Computed values

## LaTiN$_{2}$ (101) surface [Pmmn, No. 59]
r²SCAN results
surface energy σ: 1.36 J m⁻²

## Sc$_{4}$Se$_{3}$S$_{2}$ (31$\bar{2}$) surface [C2/m, No. 12]
r²SCAN results
surface energy σ: 0.51 J m⁻²

## Y$_{2}$Pd$_{4}$Zn$_{3}$ (131) surface [Cmce, No. 64]
r²SCAN results
surface energy σ: 1.37 J m⁻²

## HgZn$_{3}$Te$_{4}$ (210) surface [Pmn2$_{1}$, No. 31]
r2SCAN+rVV10 results
surface energy σ: 0.34 J m⁻²

## Cs$_{2}$PbBi$_{2}$ (20$\bar{1}$) surface [C2/m, No. 12]
r2SCAN+rVV10 results
surface energy σ: 0.20 J m⁻²

## half-Heusler YPdSb (210) surface
r²SCAN results
surface energy σ: 1.26 J m⁻²

## BaHgGeTe$_{4}$ (111) surface [Ama2, No. 40]
r2SCAN+rVV10 results
surface energy σ: 0.43 J m⁻²

## Ca$_{23}$NiHf$_{4}$O$_{32}$ (001) surface [Cmmm, No. 65]
r²SCAN results
surface energy σ: 0.82 J m⁻²

## NbOs (110) surface [Pm$\bar{3}$m, No. 221]
r²SCAN results
surface energy σ: 1.97 J m⁻²

## Mg$_{5}$Pt$_{10}$Si$_{16}$ (111) surface [F$\bar{4}$3m, No. 216]
r²SCAN results
surface energy σ: 1.04 J m⁻²

## MgHg$_{2}$ (111) surface [I4/mmm, No. 139]
GGA-PBEsol results
surface energy σ: 0.59 J m⁻²

## K2UF6 [P-62m], (10-10) surface
r2SCAN+rVV10 results
surface energy σ: 0.45 J m⁻²

## Cu4ZrS4 [I-42m], (100) surface
r²SCAN results
surface energy σ: 0.28 J m⁻²

## Mn3SiC [R-3m], (01-12) surface
r²SCAN results
remark: perhaps lowered by a distortion
surface energy σ: 1.64 J m⁻²

## HfAl$_{4}$C$_{4}$ (0001) surface [P$\bar{3}$m1, No. 164]
r²SCAN results
surface energy σ: 1.21 J m⁻²

## Zr$_{2}$SnN (10$\bar{1}$1) surface [P6$_{3}$/mmc, No. 194]
r²SCAN results
surface energy σ: 1.42 J m⁻²

## TaWB (001) surface [Fmmm, No. 69]
r²SCAN results
surface energy σ: 3.04 J m⁻²

## Nb$_{2}$Cu$_{3}$Ga (11$\bar{2}$0) surface [P6$_{3}$/mmc, No. 194]
r²SCAN results
surface energy σ: 2.03 J m⁻²

## Ta$_{5}$Mo (103) surface [P4/mmm, No. 123]
LDA results
surface energy σ: 2.79 J m⁻²

## Ga$_{11}$RuSe$_{30}$ (010) surface [P1, No. 1]
r2SCAN+rVV10 results
surface energy σ: 0.16 J m⁻²

## Ba$_{2}$V$_{2}$O$_{5}$ (110) surface [P4/mmm, No. 123]
r²SCAN results
surface energy σ: 0.71 J m⁻²

## ScNiGa$_{5}$ (112) surface [P4/mmm, No. 123], spin-restricted
r²SCAN results
surface energy σ: 0.96 J m⁻²

## Nb$_{36}$GaSi$_{23}$ (111) surface [Pmm2, No. 25]
r²SCAN results
surface energy σ: 2.39 J m⁻²

## MgV$_{2}$Ru$_{3}$ (11$\bar{2}$0) surface [P$\bar{3}$m1, No. 164]
r²SCAN results
surface energy σ: 2.55 J m⁻²